{"compound": "Au₄CoCuSn₂", "space_group": "I4mm", "method": "SevenNet-l3i5 (machine-learned potential)", "highest zone-centre vibration of the computed cell [cm⁻¹]": 156.3}
{"compound": "In2Al4NP5", "space_group": "P1", "system": "neutral Al vacancy (site 3 of 4), 24-atom cell", "method": "DFT-PBEsol", "remark": "doubtful", "net spin moment of the cell [μB]": 0.136, "largest spin moment on one atom [μB]": 0.024}
{"compound": "ordered W₀.₅Mo₀.₅", "space_group": "Cmme", "system": "(010) slab, 8.9 Å thin film", "method": "DFT-PBEsol", "work function [eV]": 4.78}
{"compound": "Sc₂GaN₃", "space_group": "P3̄m1", "system": "(101̄0) slab, 8.2 Å thin film", "method": "revTPSS", "calculated smallest direct gap [eV]": 0.981}